With r²SCAN-D4//ωB97X-D3(BJ), we obtain for the gas-phase dissociative electron attachment e⁻ + c-C4H7F → C4H6F (SMILES F[C]1CCC1) + H⁻ (parent molecule: fluorocyclobutane) (remark: not checked against measurements) a thermochemical threshold at 0 K of 3.28 eV.
With HISS, we obtain for a stack of Al-doped HfO2/SiO2 on Si(001) (interface 4, the lower (001) face of Si against SiO2) (remark: one small model of the interface; the same calculation in HSE06 missed its lab check) a VBO, Si relative to a-SiO$_{2}$, E$_{v}$(Si) − E$_{v}$(a-SiO$_{2}$) of 4.32 eV and a conduction band offset (CBO) of amorphous SiO$_{2}$ relative to Si, positive if the amorphous SiO$_{2}$ CBM is higher of 2.81 eV.